GGA-PBEsol run on Ge4SSeTe2 in R3m, -1.5% biaxial strain in the (0001) plane, other dimensions held finished: lowest optical phonon frequency at Γ (imaginary shown as negative) = 56.09 cm⁻¹
r²SCAN run on CGe₄Si₅ in R3m, -2% uniaxial strain along [0001] finished: lowest optical phonon frequency at Γ (imaginary shown as negative) = 64.89 cm⁻¹
GGA-PBEsol run on Hg5Se2Te3 in R3m (remark: doubtful: two programs disagree under PBEsol) finished: average lattice thermal conductivity at 300 K = 1.189 W/(m·K), lattice thermal conductivity κ_⊥ (normal to c) at 300 K = 1.279 W/(m·K), lattice thermal conductivity κ_L along c at 300 K = 1.009 W/(m·K), isotopically pure lattice thermal conductivity κ_pure at 300 K, averaged over x, y and z = 1.192 W/(m·K) [experimental value: HgTe0.6Se0.4 (alloy, zincblende, F-43m): thermal conductivity 0.58 W/(m K) (polycrystal, 293 K, lattice part)]
M06-SX run on Mg6SiAl in P4/mmm finished: computed E_g = 0.00 eV
DD-PBE0 run on SnS2 in P42/nmc finished: computed E_g = 2.09 eV [experimental value: SnS2 (P-3m1): band gap 2.2 eV (298 K, direct)]
GGA-PBEsol run on AgAuPtTi in I4̄m2 finished: single-crystal elastic constant C13 = 167.8 GPa, single-crystal elastic constant C33 = 265.6 GPa, single-crystal elastic constant C44 = 87.09 GPa, isotropically averaged Drude plasma energy = 2.264 eV, Drude plasma frequency for light polarized in the basal plane = 2.603 eV, intraband plasma frequency ω_p (E ∥ c) = 1.351 eV
Stillinger-Weber (force field) run on HgTe₆Zn₅ in C222 finished: bulk modulus B = 52 GPa
MACE-MPA-0 (machine-learned potential) run on Br₄NaTl₃ in Cmmm finished: formation energy per atom = -1.17 eV/atom
TPSS run on Nb₃Ru in P4/mmm finished: N(E) within ~0.2 eV of E_F = 0.672 states/eV per atom, mean Fermi speed = 4.499 10⁵ m/s
SevenNet-0 (machine-learned potential) run on CaAl2SnO6 in R3 finished: bulk modulus B = 152 GPa
PET-OMAD-S (machine-learned potential) run on KNa2Au3SbP in R3m finished: volume per atom = 24.2 A^3/atom
GGA-PBEsol run on TaWNb2C4 in P3m1 finished: bulk modulus B = 319 GPa
MACE-MPA-0 (machine-learned potential) run on CsMg4PAs2 in P4/mmm, +1% biaxial strain in the (100) plane (remark: without LO-TO splitting) finished: maximum zone-center phonon frequency (no LO-TO splitting) = 280 cm⁻¹
AM05 run on NbO₄Ti in I4̄m2 finished: N(E) within ~0.4 eV of E_F = 0.672 states/eV per atom, DOS spin polarization near E_F = 38.67 %, largest local spin magnetic moment μ_spin = 0.451 μB
MACE-MPA-0 (machine-learned potential) run on CoRh₂Zn in P4/mmm finished: formation energy per atom = -0.08 eV/atom
r²SCAN+D3(BJ)-ATM run on alpha-CO in P2₁3, at 0.5 GPa finished: volume per atom = 18.9 A^3/atom